First-principles data

hydroxylated β-Ga2O3(010) at a terminal OH coverage of 5.8 nm⁻² and a bridging OH coverage of 5.8 nm⁻², O atom (in C4H10AlO; bonded to C and Al, and to Ga of the surface; accepting an H bond from O) of the adsorbed product of the step O-H* + AlMe2(OiPr) → O-AlMe(OiPr)* + CH4, coverage 0.73 × 10¹⁴ cm⁻²
functional: r2SCAN ΔSCF on r2SCAN+rVV10 geometries
remark: not checked against measurements; the product may have lower forms
core-level O 1s binding-energy shift (relative to O bonded to C and Al in gaseous AlMe2(OiPr)): -0.23 eV
initial-state part of the O 1s shift (relative to O bonded to C and Al in gaseous AlMe2(OiPr)): 1.18 eV
final-state (screening) part of the O 1s shift (relative to O bonded to C and Al in gaseous AlMe2(OiPr)): -1.41 eV